Simulation summary

Calculations on Li6ZnGa2 (R-3m, #166) with r²SCAN yield a ρ_calc of 3.04 g/cc, a ΔE vs. competing phases of 22 meV per atom, a cohesive energy per atom of 2.09 eV/atom and an electronic DOS g(E_F) of 0.26 per eV per atom.
With r²SCAN, we obtain for Sr16LuSc15O40 (Cm) a ρ_calc of 4.59 g/cc, a ΔE vs. competing phases of 75 meV per atom and a cohesive energy per atom of 6.29 eV/atom.
Calculations on MnFe4Si3 (Cmcm, #63) with r²SCAN yield a ρ_calc of 6.46 g/cc, a ΔE vs. competing phases of -7 meV per atom, a cohesive energy per atom of 4.78 eV/atom and an electronic DOS g(E_F) of 0.42 per eV per atom.
Calculations on VFe6Ge (P4/mmm, #123) with r²SCAN yield a ρ_calc of 7.92 g/cc, a ΔE vs. competing phases of 48 meV per atom, a cohesive energy per atom of 4.64 eV/atom and an electronic DOS g(E_F) of 0.78 per eV per atom.
With r²SCAN, we obtain for HfTaN2 (Pbcm, #57) a ρ_calc of 14.55 g/cc, a ΔE vs. competing phases of 100 meV per atom, a cohesive energy per atom of 7.52 eV/atom and an electronic DOS g(E_F) of 0.28 per eV per atom.
Calculations on GaAlSb2 (R3m, #160) with r2SCAN+rVV10 yield a ρ_calc of 4.89 g/cc, a ΔE vs. competing phases of 3 meV per atom and a cohesive energy per atom of 3.30 eV/atom.
Calculations on Sr2Ni2Cu15 (R-3m, #166) with r²SCAN yield a ρ_calc of 7.84 g/cc, a ΔE vs. competing phases of 46 meV per atom, a cohesive energy per atom of 3.76 eV/atom and an electronic DOS g(E_F) of 0.39 per eV per atom.
With GGA-PBEsol, we obtain for PbSi7 (P-43m, #215) a ρ_calc of 3.82 g/cc, a ΔE vs. competing phases of 176 meV per atom and an electronic DOS g(E_F) of 0.05 per eV per atom.
With r²SCAN, we obtain for ScNiCu (Cmcm, #63) a ρ_calc of 6.38 g/cc, a ΔE vs. competing phases of 14 meV per atom, a cohesive energy per atom of 4.54 eV/atom and an electronic DOS g(E_F) of 0.67 per eV per atom.
Calculations on Li4P2O7 (P-1, #2) with r²SCAN yield a ρ_calc of 2.37 g/cc, a ΔE vs. competing phases of -4 meV per atom and a cohesive energy per atom of 5.08 eV/atom.
With vdW-DF3-opt2, we obtain for Ta3Te2 (I4/mmm) a ρ_calc of 11.92 g/cc, a ΔE vs. competing phases of 4 meV per atom and an electronic DOS g(E_F) of 0.50 per eV per atom.
Calculations on In5P3Te3 (Cm, #8) with r2SCAN+rVV10 yield a ρ_calc of 5.30 g/cc, a ΔE vs. competing phases of 22 meV per atom and a cohesive energy per atom of 3.21 eV/atom.